hafnium zirconate (HfZrO<sub>4</sub>) in Pc, Co-for-Hf substitution, polar orthorhombic phase, Hf and Zr in alternate (001) planes, charge -3, spin 1, about C1 symmetry, nucleus: O with 1 Hf at 1.98 Å, 1 Zr at 2.04 Å and 1 Co at 2.09 Å, 2.09 Å from the atom with the most spin by DD-PBE0 on HSE06 geometries -> a<sub>iso</sub>(¹⁷O) -13.1 MHz, uniaxial hyperfine constant b of the oxygen-17 nucleus (A∥ = a + 2b) -1.98 MHz, eQV_zz/h at the ¹⁷O nucleus -1.80 MHz, integrated spin magnetization in the atom's Voronoi volume 0.012 electrons
monoclinic hafnium dioxide in P2<sub>1</sub>/c, interstitial Li atom paired with an In-for-Hf substitution, charge -1, spin 1/2, about C1 symmetry, nucleus: O with 4 Hf at 2.14 to 2.24 Å, 3.84 Å from the atom with the most spin by PBEsol on HSE06 geometries (remark: this charge is never the stable one) -> a<sub>iso</sub>(¹⁷O) -0.72 MHz, uniaxial hyperfine constant b of the oxygen-17 nucleus (A∥ = a + 2b) -3.18 MHz, eQV_zz/h at the ¹⁷O nucleus -0.66 MHz, integrated spin magnetization in the atom's Voronoi volume 0.039 electrons
alpha-aluminium oxide, Ta-for-Al substitution, charge 0, spin 1, about C3 symmetry, nucleus: O with 3 Al at 1.84 to 2.01 Å and 1 Ta at 2.11 Å, 2.11 Å from the atom with the most spin, mean of 3 alike by PBEsol on HSE06 geometries -> a<sub>iso</sub>(¹⁷O) -0.52 MHz, uniaxial hyperfine constant b of the oxygen-17 nucleus (A∥ = a + 2b) -1.48 MHz, eQV_zz/h at the ¹⁷O nucleus 2.49 MHz, integrated spin magnetization in the atom's Voronoi volume 0.058 electrons
monoclinic zirconium oxide in P2<sub>1</sub>/c, Hf-for-Zr substitution paired with a C-for-O substitution, charge -1, spin 1/2, on the O site with 4 Zr at a mean 2.21 Å, about C1 symmetry, nucleus: O with 4 Zr at 2.14 to 2.28 Å, 2.69 Å from the atom with the most spin by DD-PBE0 on HSE06 geometries (remark: this charge is never the stable one) -> a<sub>iso</sub>(¹⁷O) -5.52 MHz, uniaxial hyperfine constant b of the oxygen-17 nucleus (A∥ = a + 2b) -4.27 MHz, eQV_zz/h at the ¹⁷O nucleus -0.79 MHz, integrated spin magnetization in the atom's Voronoi volume 0.024 electrons